## InAgTe₂(100) slab [P-42₁m, No. 113], 14.7 Å film
PET-OMat-S (machine-learned potential) results
surface energy: -0.07 J/m2

## In₄Al₂Ga₂S₃Se₅ [Pm, No. 6]
PBEsol+D3(BJ) results
remark: doubtful: it includes the strain energy of another functional's geometry
formation energy: -0.56 eV/atom

## Ga₃AlSb₄ [R3m, No. 160], zinc substitutional on aluminum (Zn_Al), 1 in 4
PBEsol results
lattice constant a: 4.319 Å
lattice constant c: 42.47 Å
mean distance from the doped site to its 4 nearest neighbours: 2.598 Å
change in volume per atom: -0.576 %

## Cd₂HgS₂Te(11-20) slab [P3m1, No. 156], 4.3 Å film
HSE03 results
ionization energy: 6.01 eV

## Ti₂TaNbRu₄ [P4/mmm, No. 123], neutral niobium vacancy (V_Nb), 32-atom cell, from the pure elements
PBE results
formation energy: 0.70 eV

## Ba₂PCl [R-3m, No. 166], neutral chlorine-on-phosphorus antisite (Cl_P), 28-atom cell, from the pure elements
MACE-MPA-0 (machine-learned potential) results
formation energy: -1.21 eV

## K₂ClBr(11-20) slab [R-3m, No. 166], 9.2 Å film
HSE06 results
calculated band gap: 5.11 eV

## TaMoSe₃Te [P3m1, No. 156], bismuth substitutional on tellurium (Bi_Te), 1 in 4
PBE+D3(BJ) results
density of states within about 0.4 eV of the Fermi level: 0.363 states/eV per atom